Calculated properties

Q: What does r2SCAN give for Ti2Fe2RhPdAl2 (space group P-4m2, no. 115) (remark: doubtful)?
A: The formation energy from the elements is -0.6 eV atom⁻¹.

Q: What does MACE-MPA-0 (machine-learned potential) give for UNi5Al2 (space group I4/mmm, no. 139)?
A: The formation energy from the elements is -0.4 eV atom⁻¹.

Task: estimate the PBEsol result for Ti5As3 (space group P63/mcm).
Answer: formation energy from the elements -0.9 eV atom⁻¹

Q: What does N12 give for CdHgZn2S4 (space group Ama2, no. 40) (remark: doubtful: it includes the strain energy of another functional's geometry)?
A: The formation energy from the elements is -0.5 eV atom⁻¹.

Q: What does HSE06 give for VNi3Se4 (space group P-42m, no. 111)?
A: The formation energy from the elements is -0.3 eV atom⁻¹.

Q: What does PET-MAD-S 1.6 (machine-learned potential) give for HfPd2Cu (space group Pmmn)?
A: The formation energy from the elements is -0.6 eV atom⁻¹.

Task: estimate the r2SCAN result for Mg2MnN3 (space group P-1, no. 2) (remark: doubtful: it includes the strain energy of another functional's geometry).
Answer: formation energy from the elements -0.7 eV atom⁻¹

Q: What does r2SCAN give for Y2OS2 (space group P2_1/c, no. 14)?
A: The formation energy from the elements is -3.0 eV atom⁻¹.